With DFT-r2SCAN, we obtain for intergranular diffusion of Zn along the Σ5 (210)[001] symmetrical tilt boundary in fcc Al (remark: this method missed its lab check) a migration barrier of the pair of substitutional Zn and a vacancy on Al sites (along [001]) of 0.53 eV, a migration barrier of the pair of substitutional Zn and a vacancy on Al sites (along [1-20]) of 0.55 eV, a migration barrier of the Zn interstitial or interstitialcy (along [001]) of 0.57 eV and a migration barrier of the Zn interstitial or interstitialcy (along [1-20]) of 0.92 eV.

With r2SCAN+rVV10, we obtain for the reaction P=O + HF → P(F)-OH of one molecule with one P=O bond in borophosphosilicate glass (Si28B6P4O75, B:P:Si = 3:2:14) (for the bond with the lowest-energy transition state found) (remark: barely checked against measurements; the glass is a bond-switching model; probably about 0.2 eV too low, to judge by coupled cluster on molecules) an activation barrier (from the molecule's lowest state beside the bond) of 0.53 eV.

Calculations on S at a vacancy trap on the Ni sublattice of cubic nickel monoaluminide (space group Pm-3m) (S adjacent to 8 Al and 6 Ni, including the cost of creating the vacancy, H2S as S source with H2 as by-product, elemental reservoir for the removed Ni) with PBEsol on rescaled r2SCAN geometries (remark: not checked against measurements) yield a solution energy (without zero-point energy) of 2.42 eV and a solution energy (with zero-point energy from r2SCAN) of 2.31 eV.

With r2SCAN ΔSCF, we obtain for a Hf atom (bonded to 7 O at 2.07 to 2.36 Å; 2.9 Å from the defect's centre; 2.7 Å into the amorphous HfO2 from the electrode's outer plane) at O on N's site (in the electrode's outer plane) in a stack of sandwich of non-crystalline HfO2 between TiN(001) slabs (oxygen content raised by 5.2 atoms per nm²) (remark: atoms' shifts narrowly missed their lab check; one small model of the interface; the stack has a lower, rebuilt form; the oxide's binding energies are probably too high) a difference of the Hf 4f binding energy from that of gaseous HfF4 (the solid's counted from the Fermi level, and the gas's from the vacuum level) of -8.49 eV.